compound & symmetry & method & remark & E$_{mix}$ (ref. Cs$_{5}$AgO$_{2}$Te and Rb$_{5}$AgO$_{2}$Te, both P4/mmm) [meV/atom] \\
\hline
CsRb4AgO2Te & P4/mmm & hybrid DFT (HSE06) & doubtful: it includes the strain energy of another functional's geometry & 2.002 \\